Simulation summary

| crystal | system | method | largest displacement of an atom of the sheet [Å] | net spin moment [μB] |
|---|---|---|---|---|
| one HF molecule on free-standing monolayer h-BN with a 16-atom hole (four rings, fused as in pyrene) whose 10 rim atoms each carry one H | the relaxed defect's two sides differ, and one is called the upper, in its physisorption well on the way out below | r²SCAN+rVV10 | 0.40 | 0.00 |